Computed values

formula & system & theory & remark & result \\
\hline
electron-attachment-induced fragmentation of vapor-phase BeCl2 into BeCl⁻ and neutral Cl & - & B2GP-PLYP-D3(BJ)//ωB97X-D3(BJ) & not checked against measurements & thermodynamic threshold (T = 0 K) 4.40 eV \\
amorphous ternary oxide containing indium and zinc in a mole ratio of 5 to 1 & Zn atom (bonded to 5 O; 3.80 Å from the defect) at an O vacancy (charge +2; the missing O was bonded to 4 In; nearest metals In at 2.1 Å, In at 2.2 Å, In at 2.4 Å, In at 2.8 Å and In at 3.6 Å) & r2SCAN & such values missed their lab check; a learned potential made the glass & ⁶⁷Zn quadrupole coupling constant (C_Q) 29.7 MHz; η_Q 0.63 \\
amorphous Al2O3 with 7.2 OH per nm² & reaction O-H* + Mo(NtBu)2(NMe2)2 → O-Mo(NtBu)2(NMe2)* + HNMe2 (Mo(NtBu)2(NMe2)2 = bis(tert-butylimido)bis(dimethylamido)molybdenum) at a full inhibitor layer of acetylacetone (enol) (bound by Hacac + OH* → C5H7O2* + H2O; 3.6 per nm²), less one molecule per cell,, 1.11 nm² cell, gas at 10 Pa & transition-state theory on rev-vdW-DF2//r2SCAN+rVV10 & not checked against measurements; a lower path may exist; crowded by its periodic images; one patch of a glass that a learned potential made; the slab has a lower form; with estimated vibrations & log10(net TOF / s⁻¹) at 150 °C, without competing reactions -21.5; log10(net TOF / s⁻¹) at 250 °C, without competing reactions -18.8; log10(net TOF / s⁻¹) at 350 °C, without competing reactions -16.9 \\
low-density amorphous InGaZnO4 (5.24 g/cm³) & O atom (neighbours Ga at 1.86 Å (which has 4 O), Ga at 1.86 Å (4 O), Ga at 1.88 Å (4 O)), melt-quench model no. 7, without defects & LAK ΔSCF on r2SCAN geometries & not checked against measurements; a learned potential made the glass & ΔBE(O 1s) relative to the O mean in the defect-free film 0.84 eV \\
zinc-blende gallium monoarsenide & B interstitial defect, charge state +1 & PBEsol (partly with r2SCAN force constants) + T-matrix & not checked against measurements; the defect's scattering is probably a little low; a weak resonance can come from the cell's size; from a small supercell, whose images affect the defect strongly & resonance frequency for phonon scattering 3.5 THz \\
free pair of neutral krypton and hafnium atoms & lowest-lying state found, central collision (b = 0), energy in the centre-of-mass frame & scalar-relativistic CCSD(T) & not checked against measurements; lacks spin-orbit coupling, which matters here & internuclear separation at closest approach for E = 1 eV 2.495 Å; internuclear separation at closest approach for E = 3 eV 2.155 Å; internuclear separation at closest approach for E = 10 eV 1.816 Å; internuclear separation at closest approach for E = 30 eV 1.508 Å; internuclear separation at closest approach for E = 100 eV 1.190 Å \\
hydrolysis of the Ge-H bond of Ge(SiH3)3-H (SiGe cluster model) in water & adduct-free direct route in pure H₂O, 3 explicit waters in addition to the reactants & ωB97M-V/SMD//B3LYP-D4 & this method missed its lab check; ωB97M-V's barriers for Ge and SiGe are far above those from measured etch rates & ΔG‡ component at 25 °C from the electronic energy in vacuum 255.2 kJ mol⁻¹; continuum solvation component of the Gibbs free energy barrier at 25 °C -91.8 kJ mol⁻¹; vibrational zero-point term in the activation Gibbs energy at T = 25 °C -8.6 kJ mol⁻¹; thermal enthalpy contribution to ΔG‡ at 25 °C 1.7 kJ mol⁻¹; activation entropy term −TΔS‡ at 25 °C 40.1 kJ mol⁻¹ \\
(101)-oriented α-cristobalite SiO2 with a single-silanol surface concentration of 4.9 × 10¹⁴ cm⁻² & O atom (in C2H4O; bonded to C, and to Si of the surface) of reacted MeCHO (turned into C2H5O2 (with OH from the slab, on Si)), θ = 0.61 nm⁻² & HSE06 ΔSCF on r2SCAN+rVV10 geometries & not checked against measurements; other products may be lower & core-level O 1s binding-energy shift (relative to O bonded to C in gaseous MeCHO) -0.60 eV \\